Relaxed structures from a DFT study of SiH4 adsorbed on Co/Si-terminated CoSi(100) precovered with 1.3 iPr-amd per nm²

They can include metastable forms and reference structures, such as a clean host or a free molecule. Learned potentials proposed many of the starting structures, and made any amorphous part.

A slab (C16Co64H38N4Si65), relaxed in rev-vdW-DF2 with the first 64 atoms held:
187
Lattice="12.4992 0 0 0 12.4992 0 0 0 27.5" pbc="T T F"
Co 0 2.219 6
Co 6.25 2.219 6
Co 3.125 5.344 6
Co 9.374 5.344 6
Co 0 8.469 6
Co 6.25 8.469 6
Co 3.125 11.594 6
Co 9.374 11.594 6
Si 0.983 0 6.055
Si 7.232 0 6.055
Si 4.107 3.125 6.055
Si 10.357 3.125 6.055
Si 0.983 6.25 6.055
Si 7.232 6.25 6.055
Si 4.107 9.374 6.055
Si 10.357 9.374 6.055
Si 4.687 0.58 6.874
Si 10.937 0.58 6.874
Co 2.468 1.562 6.929
Co 8.718 1.562 6.929
Si 1.562 3.704 6.874
Si 7.812 3.704 6.874
Co 5.593 4.687 6.929
Co 11.842 4.687 6.929
Si 4.687 6.829 6.874
Si 10.937 6.829 6.874
Co 2.468 7.812 6.929
Co 8.718 7.812 6.929
Si 1.562 9.954 6.874
Si 7.812 9.954 6.874
Co 5.593 10.937 6.929
Co 11.842 10.937 6.929
Co 4.687 2.468 8.21
Co 10.937 2.468 8.21
Co 1.562 5.593 8.21
Co 7.812 5.593 8.21
Co 4.687 8.718 8.21
Co 10.937 8.718 8.21
Co 1.562 11.842 8.21
Co 7.812 11.842 8.21
Si 0.58 1.562 8.264
Si 6.829 1.562 8.264
Si 3.704 4.687 8.264
Si 9.954 4.687 8.264
Si 0.58 7.812 8.264
Si 6.829 7.812 8.264
Si 3.704 10.937 8.264
Si 9.954 10.937 8.264
Co 5.344 0 9.138
Co 11.594 0 9.138
Si 3.125 0.983 9.084
Si 9.374 0.983 9.084
Co 2.219 3.125 9.138
Co 8.469 3.125 9.138
Si 0 4.107 9.084
Si 6.25 4.107 9.084
Co 5.344 6.25 9.138
Co 11.594 6.25 9.138
Si 3.125 7.232 9.084
Si 9.374 7.232 9.084
Co 2.219 9.374 9.138
Co 8.469 9.374 9.138
Si 0 10.357 9.084
Si 6.25 10.357 9.084
Co 0.016 2.22 10.425
Co 6.258 2.211 10.412
Co 3.135 5.345 10.424
Co 9.391 5.34 10.427
Co 0.014 8.473 10.425
Co 6.264 8.459 10.42
Co 3.137 11.597 10.423
Co 9.387 11.601 10.428
Si 0.984 -0.001 10.492
Si 7.234 0.001 10.49
Si 4.102 3.118 10.48
Si 10.368 3.134 10.5
Si 0.98 6.243 10.494
Si 7.237 6.247 10.486
Si 4.107 9.369 10.483
Si 10.365 9.371 10.496
Si 4.696 0.554 11.296
Si 10.957 0.584 11.283
Co 2.47 1.565 11.347
Co 8.72 1.579 11.335
Si 1.569 3.684 11.336
Si 7.819 3.697 11.309
Co 5.602 4.649 11.289
Co 11.864 4.655 11.34
Si 4.701 6.808 11.293
Si 10.945 6.832 11.292
Co 2.47 7.808 11.334
Co 8.734 7.79 11.306
Si 1.586 9.935 11.33
Si 7.811 9.939 11.303
Co 5.607 10.895 11.302
Co 11.869 10.893 11.339
Co 4.733 2.466 12.589
Co 11.002 2.503 12.623
Co 1.577 5.584 12.601
Co 7.842 5.59 12.599
Co 4.737 8.709 12.589
Co 11.005 8.76 12.629
Co 1.581 11.84 12.596
Co 7.849 11.862 12.608
Si 6.843 1.526 12.817
Si 3.704 4.633 12.807
Si 9.967 4.653 12.833
Si 0.613 7.806 12.845
Si 3.716 10.88 12.826
Si 9.964 10.906 12.776
Si 0.605 1.556 12.876
Si 6.857 7.775 12.857
Si 3.208 0.87 13.446
Si 9.474 0.925 13.42
Si 6.309 4.058 13.433
Co 5.33 6.167 13.403
Co 11.572 6.225 13.363
Si 3.211 7.112 13.433
Si 9.464 7.197 13.441
Co 8.455 9.32 13.418
Co 5.323 12.42 13.405
Co 11.568 12.454 13.354
Si 6.34 10.305 13.464
Co 2.249 3.004 13.565
Co 8.469 3.008 13.572
Co 2.265 9.239 13.557
Si 0.174 10.3 13.617
Si 0.134 4.071 13.656
H 8.972 3.55 14.89
H 11.039 11.643 15.104
H 4.194 2.659 15.31
H 10.655 4.732 15.343
H 4.191 8.906 15.331
N 0.11 10.374 15.445
N 2.244 3.248 15.482
N 0.056 4.021 15.499
H 12.108 6.699 15.531
N 2.243 9.48 15.483
H 6.604 1.388 15.608
Si 7.837 2.274 15.652
H 10.06 9.594 15.956
C 11.516 11.197 16.023
C 11.411 4.718 16.146
H 4.314 4.928 16.061
C 1.202 9.961 16.144
C 3.537 2.914 16.154
C 1.191 3.666 16.167
C 3.507 9.085 16.172
H 2.88 7.005 16.282
H 0.33 0.399 16.388
H 2.983 0.837 16.434
H 8.844 1.42 16.385
C 11.721 6.191 16.44
H 4.182 11.136 16.397
H 7.466 3.333 16.66
H 10.804 6.717 16.748
C 10.398 10.374 16.658
H 11.122 0.651 16.819
C 4.228 4.118 16.803
C 11.946 12.421 16.841
C 3.41 7.743 16.906
H 9.541 11.027 16.887
C 3.482 1.639 17.003
C 4.181 10.2 16.978
H 10.674 2.919 17.138
H 5.249 3.826 17.094
H 4.424 7.356 17.09
H 5.233 9.918 17.148
H 4.51 1.305 17.215
H 12.479 6.324 17.229
C 10.72 4.003 17.313
H 9.684 4.37 17.373
H 10.71 9.882 17.592
C 1.182 10.078 17.649
C 1.175 3.712 17.675
H 3.728 4.525 17.693
H 2.896 7.798 17.877
H 12.157 12.192 17.895
H 2.957 1.753 17.962
H 0.786 4.668 18.043
H 0.162 9.979 18.03
H 3.728 10.393 17.959
H 1.573 11.053 17.973
H 0.519 2.915 18.056
H 2.163 3.565 18.1
H 1.793 9.302 18.111
H 11.187 4.188 18.288

A slab (C16Co64H38N4Si65), relaxed in rev-vdW-DF2 with the first 64 atoms held:
187
Lattice="12.4992 0 0 0 12.4992 0 0 0 27.5" pbc="T T F"
Co 0 2.219 6
Co 6.25 2.219 6
Co 3.125 5.344 6
Co 9.374 5.344 6
Co 0 8.469 6
Co 6.25 8.469 6
Co 3.125 11.594 6
Co 9.374 11.594 6
Si 0.983 0 6.055
Si 7.232 0 6.055
Si 4.107 3.125 6.055
Si 10.357 3.125 6.055
Si 0.983 6.25 6.055
Si 7.232 6.25 6.055
Si 4.107 9.374 6.055
Si 10.357 9.374 6.055
Si 4.687 0.58 6.874
Si 10.937 0.58 6.874
Co 2.468 1.562 6.929
Co 8.718 1.562 6.929
Si 1.562 3.704 6.874
Si 7.812 3.704 6.874
Co 5.593 4.687 6.929
Co 11.842 4.687 6.929
Si 4.687 6.829 6.874
Si 10.937 6.829 6.874
Co 2.468 7.812 6.929
Co 8.718 7.812 6.929
Si 1.562 9.954 6.874
Si 7.812 9.954 6.874
Co 5.593 10.937 6.929
Co 11.842 10.937 6.929
Co 4.687 2.468 8.21
Co 10.937 2.468 8.21
Co 1.562 5.593 8.21
Co 7.812 5.593 8.21
Co 4.687 8.718 8.21
Co 10.937 8.718 8.21
Co 1.562 11.842 8.21
Co 7.812 11.842 8.21
Si 0.58 1.562 8.264
Si 6.829 1.562 8.264
Si 3.704 4.687 8.264
Si 9.954 4.687 8.264
Si 0.58 7.812 8.264
Si 6.829 7.812 8.264
Si 3.704 10.937 8.264
Si 9.954 10.937 8.264
Co 5.344 0 9.138
Co 11.594 0 9.138
Si 3.125 0.983 9.084
Si 9.374 0.983 9.084
Co 2.219 3.125 9.138
Co 8.469 3.125 9.138
Si 0 4.107 9.084
Si 6.25 4.107 9.084
Co 5.344 6.25 9.138
Co 11.594 6.25 9.138
Si 3.125 7.232 9.084
Si 9.374 7.232 9.084
Co 2.219 9.374 9.138
Co 8.469 9.374 9.138
Si 0 10.357 9.084
Si 6.25 10.357 9.084
Co 0.017 2.22 10.424
Co 6.26 2.21 10.411
Co 3.134 5.347 10.425
Co 9.39 5.338 10.426
Co 0.013 8.472 10.423
Co 6.263 8.459 10.42
Co 3.135 11.597 10.425
Co 9.392 11.603 10.431
Si 7.237 -0.001 10.49
Si 4.103 3.119 10.477
Si 10.368 3.133 10.498
Si 0.98 6.245 10.495
Si 7.236 6.246 10.486
Si 4.106 9.369 10.484
Si 10.363 9.373 10.495
Si 0.985 12.496 10.497
Si 4.696 0.553 11.295
Si 10.962 0.582 11.286
Co 2.472 1.566 11.345
Co 8.723 1.574 11.338
Si 1.571 3.688 11.334
Si 7.822 3.694 11.309
Co 5.601 4.652 11.285
Co 11.864 4.654 11.339
Si 4.698 6.811 11.294
Si 10.945 6.826 11.293
Co 2.467 7.811 11.338
Co 8.732 7.787 11.305
Si 1.578 9.936 11.333
Si 7.815 9.937 11.302
Co 5.609 10.895 11.301
Co 11.868 10.895 11.337
Co 4.735 2.467 12.584
Co 11.002 2.503 12.618
Co 1.575 5.587 12.603
Co 7.841 5.587 12.599
Co 4.735 8.712 12.591
Co 10.998 8.752 12.619
Co 1.58 11.838 12.605
Co 7.856 11.858 12.605
Si 6.842 1.52 12.807
Si 3.704 4.641 12.798
Si 9.966 4.649 12.836
Si 3.713 10.884 12.814
Si 9.982 10.914 12.805
Si 0.614 1.567 12.868
Si 0.607 7.806 12.851
Si 6.857 7.775 12.858
Si 3.21 0.875 13.449
Si 9.489 0.916 13.427
Si 6.304 4.059 13.426
Co 5.327 6.17 13.404
Co 11.571 6.218 13.369
Si 3.206 7.122 13.442
Si 9.461 7.193 13.441
Co 8.46 9.318 13.41
Co 5.326 12.418 13.404
Co 11.595 12.469 13.359
Si 6.346 10.303 13.459
Co 2.26 3.011 13.558
Co 8.464 2.995 13.571
Co 2.252 9.257 13.555
Si 0.135 10.298 13.633
Si 0.134 4.064 13.652
H 8.931 3.522 14.906
H 4.231 2.736 15.297
H 10.603 4.518 15.347
H 4.18 8.96 15.306
H 10.544 10.693 15.265
H 6.515 1.399 15.547
N 2.267 3.276 15.471
N 0.055 3.97 15.492
N 2.22 9.502 15.472
N 0.001 10.168 15.464
Si 7.758 2.27 15.631
H 11.88 6.596 15.591
H 11.761 0.267 15.676
H 4.286 5.036 15.987
H 4.219 11.263 16.035
C 3.574 2.999 16.14
C 3.522 9.216 16.149
C 1.138 9.858 16.148
C 11.264 10.687 16.102
C 1.204 3.661 16.158
C 11.357 4.548 16.151
H 8.721 1.405 16.4
H 3.029 0.933 16.515
C 11.533 6.032 16.484
H 2.957 7.152 16.517
C 11.402 12.152 16.529
H 7.368 3.337 16.624
C 4.231 4.242 16.749
H 10.421 0.05 16.832
H 10.565 6.458 16.791
H 10.636 8.737 16.818
C 4.184 10.448 16.774
C 3.56 1.751 17.029
H 5.263 3.992 17.041
C 3.502 7.962 17.03
H 5.224 10.196 17.038
H 10.783 2.66 17.079
C 10.601 9.785 17.146
H 4.596 1.42 17.198
H 4.536 7.616 17.188
H 9.541 10.074 17.222
C 10.734 3.737 17.293
H 12.265 6.217 17.287
H 9.671 4.011 17.368
H 12.11 12.303 17.359
H 3.723 4.656 17.631
C 1.197 3.719 17.666
C 1.1 9.87 17.657
H 3.694 10.831 17.681
H 3.088 1.899 18.01
H 0.71 4.63 18.03
H 3.045 8.113 18.018
H 0.624 8.946 18.018
H 0.521 10.715 18.039
H 0.639 2.859 18.063
H 2.2 3.686 18.08
H 2.098 9.923 18.087
H 11.033 9.859 18.152
H 11.187 3.928 18.274

A slab (C16Co64H38N4Si65), relaxed in rev-vdW-DF2 with the first 64 atoms held:
187
Lattice="12.4992 0 0 0 12.4992 0 0 0 27.5" pbc="T T F"
Co 0 2.219 6
Co 6.25 2.219 6
Co 3.125 5.344 6
Co 9.374 5.344 6
Co 0 8.469 6
Co 6.25 8.469 6
Co 3.125 11.594 6
Co 9.374 11.594 6
Si 0.983 0 6.055
Si 7.232 0 6.055
Si 4.107 3.125 6.055
Si 10.357 3.125 6.055
Si 0.983 6.25 6.055
Si 7.232 6.25 6.055
Si 4.107 9.374 6.055
Si 10.357 9.374 6.055
Si 4.687 0.58 6.874
Si 10.937 0.58 6.874
Co 2.468 1.562 6.929
Co 8.718 1.562 6.929
Si 1.562 3.704 6.874
Si 7.812 3.704 6.874
Co 5.593 4.687 6.929
Co 11.842 4.687 6.929
Si 4.687 6.829 6.874
Si 10.937 6.829 6.874
Co 2.468 7.812 6.929
Co 8.718 7.812 6.929
Si 1.562 9.954 6.874
Si 7.812 9.954 6.874
Co 5.593 10.937 6.929
Co 11.842 10.937 6.929
Co 4.687 2.468 8.21
Co 10.937 2.468 8.21
Co 1.562 5.593 8.21
Co 7.812 5.593 8.21
Co 4.687 8.718 8.21
Co 10.937 8.718 8.21
Co 1.562 11.842 8.21
Co 7.812 11.842 8.21
Si 0.58 1.562 8.264
Si 6.829 1.562 8.264
Si 3.704 4.687 8.264
Si 9.954 4.687 8.264
Si 0.58 7.812 8.264
Si 6.829 7.812 8.264
Si 3.704 10.937 8.264
Si 9.954 10.937 8.264
Co 5.344 0 9.138
Co 11.594 0 9.138
Si 3.125 0.983 9.084
Si 9.374 0.983 9.084
Co 2.219 3.125 9.138
Co 8.469 3.125 9.138
Si 0 4.107 9.084
Si 6.25 4.107 9.084
Co 5.344 6.25 9.138
Co 11.594 6.25 9.138
Si 3.125 7.232 9.084
Si 9.374 7.232 9.084
Co 2.219 9.374 9.138
Co 8.469 9.374 9.138
Si 0 10.357 9.084
Si 6.25 10.357 9.084
Co 0.016 2.22 10.425
Co 6.258 2.211 10.412
Co 3.135 5.345 10.425
Co 9.391 5.34 10.427
Co 0.014 8.473 10.425
Co 6.265 8.459 10.42
Co 3.137 11.597 10.423
Co 9.387 11.601 10.428
Si 0.985 -0.001 10.492
Si 7.234 0.001 10.49
Si 4.102 3.118 10.48
Si 10.368 3.134 10.5
Si 0.98 6.243 10.494
Si 7.237 6.247 10.486
Si 4.108 9.369 10.483
Si 10.365 9.372 10.496
Si 4.696 0.554 11.296
Si 10.957 0.584 11.283
Co 2.47 1.565 11.346
Co 8.72 1.579 11.335
Si 1.569 3.684 11.337
Si 7.819 3.697 11.309
Co 5.602 4.649 11.289
Co 11.864 4.655 11.34
Si 4.701 6.808 11.293
Si 10.945 6.832 11.291
Co 2.47 7.808 11.334
Co 8.734 7.79 11.306
Si 1.586 9.935 11.33
Si 7.812 9.939 11.303
Co 5.608 10.895 11.302
Co 11.869 10.893 11.34
Co 4.734 2.466 12.59
Co 11.002 2.503 12.623
Co 1.577 5.584 12.601
Co 7.842 5.591 12.599
Co 4.737 8.709 12.589
Co 11.006 8.761 12.629
Co 1.582 11.84 12.595
Co 7.849 11.862 12.608
Si 6.843 1.527 12.818
Si 3.704 4.633 12.808
Si 9.968 4.653 12.832
Si 0.613 7.806 12.845
Si 3.716 10.88 12.826
Si 9.964 10.906 12.777
Si 0.605 1.556 12.876
Si 6.857 7.775 12.857
Si 3.208 0.87 13.445
Si 9.474 0.926 13.421
Si 6.309 4.059 13.433
Co 5.33 6.167 13.403
Co 11.573 6.225 13.362
Si 3.211 7.112 13.433
Si 9.464 7.197 13.441
Co 8.456 9.32 13.418
Co 5.324 12.42 13.404
Co 11.568 12.454 13.354
Si 6.34 10.305 13.464
Co 2.249 3.003 13.566
Co 8.47 3.009 13.572
Co 2.266 9.239 13.557
Si 0.175 10.3 13.617
Si 0.134 4.072 13.656
H 8.977 3.553 14.888
H 11.048 11.654 15.102
H 4.194 2.657 15.311
H 10.663 4.754 15.341
H 4.192 8.902 15.332
N 0.114 10.379 15.445
N 2.244 3.244 15.483
N 0.057 4.024 15.499
H 12.134 6.706 15.541
N 2.244 9.481 15.483
H 6.607 1.392 15.612
Si 7.839 2.279 15.653
H 10.06 9.611 15.956
C 11.524 11.208 16.021
C 11.417 4.729 16.147
H 4.313 4.922 16.074
C 1.205 9.965 16.144
C 3.536 2.908 16.156
C 1.191 3.664 16.168
C 3.507 9.083 16.173
H 2.881 7.003 16.279
H 0.345 0.405 16.382
H 2.984 0.828 16.422
H 8.847 1.429 16.389
C 11.74 6.199 16.447
H 4.186 11.133 16.398
H 7.467 3.341 16.659
C 10.401 10.391 16.657
H 11.138 0.665 16.812
C 4.225 4.109 16.812
H 10.826 6.731 16.753
C 11.959 12.431 16.837
C 3.408 7.741 16.906
H 9.547 11.048 16.886
C 3.48 1.629 16.997
C 4.185 10.197 16.978
H 10.663 2.934 17.132
H 5.245 3.816 17.104
H 4.421 7.355 17.096
H 5.236 9.913 17.147
H 4.507 1.295 17.211
H 12.496 6.322 17.24
C 10.718 4.017 17.31
H 9.685 4.392 17.369
H 10.711 9.899 17.592
C 1.185 10.085 17.649
C 1.172 3.702 17.676
H 3.722 4.511 17.701
H 2.888 7.796 17.874
H 12.168 12.204 17.891
H 2.951 1.736 17.955
H 0.791 4.66 18.048
H 0.165 9.99 18.03
H 3.732 10.389 17.96
H 1.581 11.059 17.971
H 0.507 2.91 18.051
H 2.158 3.543 18.103
H 1.794 9.307 18.112
H 11.185 4.195 18.287

A slab (C16Co64H38N4Si65), relaxed in rev-vdW-DF2 with the first 64 atoms held:
187
Lattice="12.4992 0 0 0 12.4992 0 0 0 27.5" pbc="T T F"
Co 0 2.219 6
Co 6.25 2.219 6
Co 3.125 5.344 6
Co 9.374 5.344 6
Co 0 8.469 6
Co 6.25 8.469 6
Co 3.125 11.594 6
Co 9.374 11.594 6
Si 0.983 0 6.055
Si 7.232 0 6.055
Si 4.107 3.125 6.055
Si 10.357 3.125 6.055
Si 0.983 6.25 6.055
Si 7.232 6.25 6.055
Si 4.107 9.374 6.055
Si 10.357 9.374 6.055
Si 4.687 0.58 6.874
Si 10.937 0.58 6.874
Co 2.468 1.562 6.929
Co 8.718 1.562 6.929
Si 1.562 3.704 6.874
Si 7.812 3.704 6.874
Co 5.593 4.687 6.929
Co 11.842 4.687 6.929
Si 4.687 6.829 6.874
Si 10.937 6.829 6.874
Co 2.468 7.812 6.929
Co 8.718 7.812 6.929
Si 1.562 9.954 6.874
Si 7.812 9.954 6.874
Co 5.593 10.937 6.929
Co 11.842 10.937 6.929
Co 4.687 2.468 8.21
Co 10.937 2.468 8.21
Co 1.562 5.593 8.21
Co 7.812 5.593 8.21
Co 4.687 8.718 8.21
Co 10.937 8.718 8.21
Co 1.562 11.842 8.21
Co 7.812 11.842 8.21
Si 0.58 1.562 8.264
Si 6.829 1.562 8.264
Si 3.704 4.687 8.264
Si 9.954 4.687 8.264
Si 0.58 7.812 8.264
Si 6.829 7.812 8.264
Si 3.704 10.937 8.264
Si 9.954 10.937 8.264
Co 5.344 0 9.138
Co 11.594 0 9.138
Si 3.125 0.983 9.084
Si 9.374 0.983 9.084
Co 2.219 3.125 9.138
Co 8.469 3.125 9.138
Si 0 4.107 9.084
Si 6.25 4.107 9.084
Co 5.344 6.25 9.138
Co 11.594 6.25 9.138
Si 3.125 7.232 9.084
Si 9.374 7.232 9.084
Co 2.219 9.374 9.138
Co 8.469 9.374 9.138
Si 0 10.357 9.084
Si 6.25 10.357 9.084
Co 0.009 2.227 10.425
Co 6.267 2.225 10.427
Co 3.142 5.335 10.419
Co 9.388 5.349 10.423
Co 0.011 8.461 10.42
Co 6.265 8.47 10.425
Co 3.135 11.588 10.423
Co 9.388 11.595 10.427
Si 4.118 3.127 10.497
Si 10.356 3.129 10.495
Si 0.984 6.25 10.479
Si 7.233 6.239 10.501
Si 4.115 9.375 10.492
Si 10.356 9.372 10.477
Si 0.981 12.496 10.489
Si 7.232 12.497 10.494
Si 4.695 0.586 11.28
Si 10.949 0.56 11.296
Co 2.482 1.534 11.297
Co 8.717 1.565 11.338
Si 1.569 3.686 11.297
Si 7.834 3.691 11.339
Co 5.63 4.652 11.341
Si 4.694 6.833 11.282
Si 10.961 6.806 11.309
Co 2.483 7.791 11.292
Co 8.712 7.813 11.333
Si 1.563 9.945 11.294
Si 7.828 9.936 11.33
Co 5.618 10.899 11.332
Co 11.855 10.899 11.303
Co 11.834 4.678 11.357
Co 4.75 2.514 12.622
Co 10.979 2.457 12.609
Co 1.593 5.604 12.572
Co 7.855 5.589 12.627
Co 10.962 8.698 12.579
Co 4.749 8.764 12.617
Co 7.83 11.831 12.6
Co 1.598 11.859 12.609
Si 3.717 4.679 12.785
Si 0.59 7.794 12.835
Si 6.852 7.816 12.848
Si 3.723 10.922 12.793
Si 9.96 10.868 12.823
Si 0.605 1.524 12.858
Si 6.862 1.565 12.854
Si 9.972 4.614 12.861
Co 5.327 6.231 13.347
Co 5.339 12.477 13.337
Si 3.228 0.946 13.431
Si 9.453 0.863 13.43
Co 2.214 3.065 13.4
Si 9.446 7.127 13.419
Si 3.223 7.213 13.429
Co 2.199 9.324 13.396
Co 11.575 12.411 13.401
Si 0.107 4.015 13.479
Si 0.084 10.292 13.46
Co 8.486 2.993 13.59
Si 6.383 4.074 13.639
Co 11.664 6.126 13.584
Co 8.493 9.244 13.58
Si 6.373 10.309 13.621
H 10.983 6.224 14.927
H 4.405 4.875 15.193
H 4.304 10.832 15.204
H 10.335 2.624 15.436
H 10.349 8.808 15.388
N 8.362 3.131 15.523
N 6.204 3.968 15.463
N 8.427 9.5 15.493
N 6.24 10.267 15.451
H 1.74 6.226 15.577
Si 0.25 6.466 15.598
H 3.918 2.614 15.995
H 0.123 7.899 16.049
H 9.042 0.6 16.108
C 4.962 4.51 16.078
C 7.372 9.969 16.147
C 4.956 10.672 16.08
H 5.539 0.267 16.184
C 9.597 2.703 16.247
C 7.284 3.546 16.173
H 4.217 8.646 16.228
C 9.672 9.083 16.209
H 10.537 11.065 16.27
H 5.859 6.459 16.446
H 8.984 7.033 16.372
C 4.046 3.452 16.697
C 9.479 1.297 16.842
H 10.101 4.744 16.807
H 12.321 5.657 16.792
C 4.978 12.032 16.789
H 3.056 3.901 16.875
C 5.155 5.766 16.937
C 4.266 9.547 16.856
C 10.428 10.198 16.939
H 3.945 12.402 16.881
H 4.185 6.279 17.025
C 9.46 7.795 17.013
H 10.482 0.925 17.103
H 3.233 9.853 17.087
C 10.193 3.728 17.217
H 11.44 9.831 17.171
H 11.268 3.52 17.326
H 10.433 7.404 17.347
C 7.408 10.274 17.624
H 4.404 3.048 17.656
C 7.227 3.599 17.68
H 8.861 1.258 17.753
H 4.754 9.281 17.806
H 7.685 11.331 17.764
H 5.414 12.004 17.797
H 8.826 7.92 17.903
H 9.971 10.536 17.878
H 6.204 3.478 18.04
H 7.601 4.569 18.042
H 5.514 5.559 17.954
H 7.837 2.815 18.13
H 6.434 10.121 18.092
H 9.752 3.712 18.222
H 8.138 9.664 18.154

A slab (C16Co64H38N4Si65), relaxed in rev-vdW-DF2 with the first 64 atoms held:
187
Lattice="12.4992 0 0 0 12.4992 0 0 0 27.5" pbc="T T F"
Co 0 2.219 6
Co 6.25 2.219 6
Co 3.125 5.344 6
Co 9.374 5.344 6
Co 0 8.469 6
Co 6.25 8.469 6
Co 3.125 11.594 6
Co 9.374 11.594 6
Si 0.983 0 6.055
Si 7.232 0 6.055
Si 4.107 3.125 6.055
Si 10.357 3.125 6.055
Si 0.983 6.25 6.055
Si 7.232 6.25 6.055
Si 4.107 9.374 6.055
Si 10.357 9.374 6.055
Si 4.687 0.58 6.874
Si 10.937 0.58 6.874
Co 2.468 1.562 6.929
Co 8.718 1.562 6.929
Si 1.562 3.704 6.874
Si 7.812 3.704 6.874
Co 5.593 4.687 6.929
Co 11.842 4.687 6.929
Si 4.687 6.829 6.874
Si 10.937 6.829 6.874
Co 2.468 7.812 6.929
Co 8.718 7.812 6.929
Si 1.562 9.954 6.874
Si 7.812 9.954 6.874
Co 5.593 10.937 6.929
Co 11.842 10.937 6.929
Co 4.687 2.468 8.21
Co 10.937 2.468 8.21
Co 1.562 5.593 8.21
Co 7.812 5.593 8.21
Co 4.687 8.718 8.21
Co 10.937 8.718 8.21
Co 1.562 11.842 8.21
Co 7.812 11.842 8.21
Si 0.58 1.562 8.264
Si 6.829 1.562 8.264
Si 3.704 4.687 8.264
Si 9.954 4.687 8.264
Si 0.58 7.812 8.264
Si 6.829 7.812 8.264
Si 3.704 10.937 8.264
Si 9.954 10.937 8.264
Co 5.344 0 9.138
Co 11.594 0 9.138
Si 3.125 0.983 9.084
Si 9.374 0.983 9.084
Co 2.219 3.125 9.138
Co 8.469 3.125 9.138
Si 0 4.107 9.084
Si 6.25 4.107 9.084
Co 5.344 6.25 9.138
Co 11.594 6.25 9.138
Si 3.125 7.232 9.084
Si 9.374 7.232 9.084
Co 2.219 9.374 9.138
Co 8.469 9.374 9.138
Si 0 10.357 9.084
Si 6.25 10.357 9.084
Co 0.013 2.214 10.427
Co 6.261 2.223 10.426
Co 3.141 5.348 10.424
Co 9.387 5.337 10.421
Co 0.012 8.464 10.427
Co 6.261 8.473 10.426
Co 3.141 11.597 10.425
Co 9.388 11.587 10.421
Si 0.99 0 10.496
Si 4.107 3.122 10.495
Si 10.358 3.122 10.491
Si 0.989 6.249 10.494
Si 7.231 6.245 10.483
Si 4.107 9.372 10.496
Si 10.358 9.372 10.491
Si 7.231 12.494 10.483
Si 4.703 0.564 11.332
Si 10.941 0.568 11.3
Co 2.493 1.525 11.334
Co 8.734 1.523 11.301
Si 1.572 3.707 11.286
Si 7.824 3.686 11.297
Co 5.593 4.689 11.342
Co 11.86 4.665 11.303
Si 4.703 6.814 11.332
Si 10.94 6.818 11.3
Co 2.492 7.775 11.333
Co 8.733 7.772 11.303
Si 7.824 9.934 11.297
Si 1.572 9.959 11.286
Co 5.593 10.938 11.343
Co 11.861 10.915 11.303
Co 4.702 2.466 12.604
Co 10.978 2.491 12.61
Co 1.625 5.633 12.616
Co 7.856 5.591 12.593
Co 4.701 8.715 12.605
Co 10.977 8.741 12.61
Co 7.858 11.84 12.591
Co 1.628 11.885 12.622
Si 6.835 1.516 12.8
Si 0.604 1.553 12.801
Si 0.602 7.804 12.796
Si 6.833 7.763 12.806
Si 3.738 4.688 12.857
Si 9.979 4.661 12.854
Si 3.74 10.939 12.862
Si 9.979 10.91 12.853
Co 8.454 3.046 13.398
Co 2.213 3.1 13.353
Si 6.331 4.005 13.45
Si 0.101 4.079 13.444
Co 11.587 6.2 13.404
Co 8.454 9.296 13.4
Co 2.212 9.352 13.352
Si 0.102 10.33 13.445
Co 11.587 12.449 13.405
Si 9.473 0.929 13.459
Si 9.472 7.179 13.462
Si 6.332 10.254 13.451
Si 3.249 0.93 13.627
Co 5.37 6.141 13.561
Si 3.241 7.178 13.618
Co 5.377 12.391 13.558
H 1.145 1.203 15.248
H 1.114 7.427 15.22
H 7.307 5.96 15.306
H 7.336 12.23 15.275
N 3.105 7.08 15.446
N 5.365 0.217 15.466
N 3.136 0.843 15.458
N 5.334 6.452 15.47
C 4.303 0.642 16.134
C 1.833 1.13 16.108
H 7.305 2.059 16.052
C 6.642 6.206 16.147
C 4.265 6.873 16.131
C 1.796 7.359 16.086
H 7.262 8.283 16.105
C 6.685 12.482 16.125
H 2.25 3.257 16.174
H 2.215 9.487 16.169
H 1.226 5.286 16.273
H 1.265 11.556 16.306
H 6.136 4.124 16.462
H 6.162 10.409 16.498
C 7.343 1.213 16.755
C 1.748 2.497 16.795
C 7.296 7.429 16.799
C 1.694 8.724 16.773
H 0.635 9.018 16.84
H 8.407 0.984 16.932
H 0.689 2.789 16.886
C 1.245 6.187 16.9
C 1.283 12.462 16.928
C 6.617 4.945 17.017
H 8.358 7.199 16.98
C 6.687 11.232 17.01
H 0.246 0.19 17.224
H 7.649 4.637 17.245
H 0.208 6.414 17.195
H 7.725 10.911 17.188
C 4.366 1.008 17.596
C 4.314 7.237 17.593
H 6.907 1.53 17.712
H 4.559 2.09 17.687
H 4.527 8.315 17.68
H 2.191 2.522 17.8
H 1.811 5.962 17.816
H 6.853 7.735 17.756
H 2.112 8.745 17.789
H 1.851 12.242 17.844
H 6.085 5.069 17.971
H 6.212 11.38 17.991
H 5.161 0.477 18.117
H 3.425 0.796 18.107
H 5.093 6.694 18.129
H 3.361 7.046 18.091
H 3.66 10.541 18.842
H 5.492 9.493 20.049
Si 4.187 10.198 20.192
H 3.216 9.31 20.891
H 4.381 11.449 20.979
